First-principles data

- Au3Ni2Fe3 (space group P2/m): DFT-LDA mean interatomic distance between nickel and its 12 nearest neighbouring atoms 2.640 Å, mean interatomic distance between gold and its 12 nearest neighbouring atoms 2.662 Å
- PdNi2Pt2 (space group Cm): DFT (PBEsol) mean interatomic distance between nickel and its 12 nearest neighbouring atoms 2.649 Å, mean interatomic distance between palladium and its 12 nearest neighbouring atoms 2.660 Å
- Fe3Co4Ni (space group Amm2): DFT (PBEsol) mean interatomic distance between nickel and its 12 nearest neighbouring atoms 2.471 Å
- NiMn2Pt2CoFe2 (space group C2/m): DFT (PBE) mean interatomic distance between nickel and its 12 nearest neighbouring atoms 2.654 Å, mean interatomic distance between manganese and its 12 nearest neighbouring atoms 2.654 Å